First-principles data

| crystal | space group | system | method | remark | result |
|---|---|---|---|---|---|
| cubic indium arsenide | F-43m, No. 216 | Ge substituting for In, in the growth that favours it most, with chemical potentials relative to the elements of -0.04 eV for Ge and -0.66 eV for In | r2SCAN+rVV10 with HSE06 band edges + a hydrogenic model with r2SCAN's band mass | not checked against measurements | formation energy at the VBM for charge state 0 0.27 eV |
| amorphous InGaZnO4 with a low mass density of 5.53 g cm⁻³ | - | Zn atom (bonded to 4 O; 3.37 Å from the defect) at interstitial H (charge +1; as a hydroxyl; nearest metals Zn at 2.5 Å, Zn at 2.5 Å, In at 2.8 Å, Zn at 3.4 Å and In at 3.5 Å) | HSE06 on r2SCAN geometries | such values missed their lab check; a learned potential made the glass | ⁶⁷Zn quadrupolar coupling constant C_Q 45.7 MHz |
| gaseous OsS⁺ | - | sextet, cation of: osmium monosulfide | B2GP-PLYP-D3(BJ)//ωB97X-D3(BJ) | a ground state's spin is unsure | E_elec(S = 3/2) − E_elec(S = 5/2) 0.40 eV |
| splitting of adsorbed BN into boron and nitrogen adatoms on the aluminum-terminated (110) face of gamma-phase TiAl | - | - | optB88-vdW//rev-vdW-DF2 | the same calculation in rev-vdW-DF2 missed its lab check | activation energy from the adsorbed reactant 0.80 eV |